Calculations on Si₃C₂S₂ (P4̄m2) with r²SCAN+D4 yield a magnetic moment of 0.0 μB per atom. Calculations on Tl₃AsS₃ (R3m) with r²SCAN+rVV10 yield a magnetic moment of 0.0 μB per atom. With r²SCAN, we obtain for the technetium nitride Tc₃N₂ (R3̄m) a magnetic moment of 0.0 μB per atom. With r²SCAN+rVV10, we obtain for the lithium tantalum iodide LiTaI₆ (R3̄) a magnetic moment of 0.0 μB per atom. Calculations on AuSbS₂ (C2/c) with r²SCAN yield a magnetic moment of 0.0 μB per atom. Calculations on K₂Ba₃Ta₂W₂O₁₅ (P3̄m1) with r²SCAN yield a magnetic moment of 0.0 μB per atom. With r²SCAN, we obtain for intermetallic TiPd₅Hg₂ (I4/mmm) a magnetic moment of 0.0 μB per atom. Calculations on W6MoRe2O24F3 (C2/m) with r²SCAN yield a magnetic moment of 0.0 μB per atom. With r²SCAN, we obtain for Na₂Nd₃Te₂Se₃ (R3m) (remark: 4f moments left out) a magnetic moment of 0.0 μB per atom. Calculations on Sr3MnV2O8 (P21) with r²SCAN+U yield a magnetic moment of 0.0 μB per atom. Calculations on Zn3AlSbTe3 (Pmn21) with r²SCAN yield a magnetic moment of 0.0 μB per atom. Calculations on the magnesium titanium sulfide MgTi₄S₇ (P3̄m1) with r²SCAN+rVV10 (remark: the magnetic order is undecided) yield a magnetic moment of 0.0 μB per atom.